At the BLYP level, the (11-20) surface plane of GaV2C in R-3m (4.4 Å film) shows a density of states within about 0.2 eV of the Fermi level of 0.518 states/eV per atom.
According to r2SCAN, the (11-20) surface of Ru2CoNi in P-6m2 (7.8 Å film) has a density of states within about 0.2 eV of the Fermi level of 1.288 states/eV per atom, a spin polarisation near the Fermi level of -21.95 % and a largest spin moment on one atom of 1.952 μB.
At the HSE06 level, the (010) surface of V4Rh in C2/m (4.1 Å film) shows a density of states within about 0.2 eV of the Fermi level of 0.593 states/eV per atom.
At the HISS level, the (100) surface plane of In4Cu2Au in C2/m (10.7 Å film) (remark: doubtful) shows a density of states within about 0.2 eV of the Fermi level of 0.359 states/eV per atom.
At the HSE06 level, Hf2CSi in P6_3/mmc shows a density of states within about 0.2 eV of the Fermi level of 0.268 states/eV per atom.
At the PBEsol level, the (010) surface plane of Pt2KRbO4 in Amm2 (11.8 Å film) shows a density of states within about 0.2 eV of the Fermi level of 0.529 states/eV per atom.
According to TM, the (10-10) surface plane of RhSc6As2 in P-62m (6.3 Å film) has a density of states within about 0.2 eV of the Fermi level of 1.047 states/eV per atom.
According to r2SCAN, the (11-20) surface of TaMoSi2C4 in P3m1 (4.7 Å film) has a density of states within about 0.2 eV of the Fermi level of 0.248 states/eV per atom.